Computed values

According to r²SCAN, a neutral Al vacancy (site 1 of 6) in Al6AsSb5 (space group Cm) (48-atom cell) has a mean outward displacement of first-shell atoms from the defect site of -0.272 Å and a displacement d_max of the most displaced host atom of 0.313 Å. At the r²SCAN level, neutral antisite Nb on the K sublattice (Nb_K) (site 2 of 2) in trigonal K3TiNb2O9 (space group #164) (vs. pure elements, 30 atoms/cell) shows a ΔEf of -2.0 eV. At the PET-OMAD-S (machine-learned potential) level, monoclinic ScIrGa2 (space group #11) shows an average volume per atom of 16 A^3/atom. At the GGA-PBEsol level, the (001) surface of NaCuZrTe3 (space group Pnma) (10.8 Å film) shows a work function Φ of 4.4 eV. According to SevenNet-0 (machine-learned potential), trigonal MgAcReO6 (space group #149) has a lowest zone-center optical phonon frequency (negative if imaginary) of 76.85 cm-1. At the GGA-PBEsol level, monoclinic MnAgIn2SeS3 (space group #8) shows an average volume per atom of 24 A^3/atom. According to r2SCAN+rVV10+SOC, trigonal RuPt2O6 (space group #162) has a mean density of states in a window of roughly ±0.4 eV centred on EF of 0.307 states/eV per atom, a maximum local spin moment of 1.411 Bohr magnetons and a largest absolute orbital contribution to an atom's magnetic moment of 0.065 Bohr magnetons. According to GGA-PBEsol, monoclinic Au3Sb2 (space group #14) has a unit-cell edge length a of 4.212 Å, a b of 8.398 Å and a lattice parameter c of 6.871 Å.